First-principles data

Formula  Symmetry  Case  Method  Remark  Result
β-Si$_3$N$_4$  P6$_3$/m, No. 176  biaxially strained by +0.5% in the (0001) plane  r²SCAN+rVV10  -  E$_{strain}$ 0.884 meV per atom; direction-averaged in-plane stress σ$_{ip}$ (positive for tension) 2.972 GPa
Ti6TaMoGe4  C2/m  -  HSE12s+SOC  -  volume per atom 15.6 Å³ per atom
YEu$_4$Ba  P4/mmm, No. 123  -  HSE06  doubtful: it relaxed to a cell whose proportions differ from the given one's by over 8%  volume per atom 50.0 Å³ per atom
PtMo$_4$  R$\bar{3}$m, No. 166  -  LDA  -  volume per atom 15.1 Å³ per atom
Sn$_2$Pb$_2$MgS$_5$  Imm2, No. 44  keeping the MgPb$_2$Sn$_2$Se$_5$ lattice  M06-SX  doubtful: the cells may differ in a second way, such as a distortion that only some of them made, so their differences needn't come from the stated change  calculated energy gap 1.11 eV
K2Cd2OSe2  C2/m  +1.5% biaxial strain in the (010) plane  GW (G0W0 from r²SCAN)  -  calculated energy gap 2.52 eV
W$_2$Mo$_4$RuIr  #47  -  PET-OMAD-S (machine-learned potential)  -  G$_{VRH}$ 101.6 GPa; isotropic Young's modulus in the Voigt–Reuss–Hill (VRH) scheme 272.4 GPa; ν$_H$ 0.341; polycrystalline longitudinal sound velocity 5.414 km s⁻¹; polycrystalline transverse sound velocity 2.661 km s⁻¹; θ$_D$^el 359.8 K
YPd6Zn  P4/mmm  -  r²SCAN  -  heat of formation -0.60 eV/atom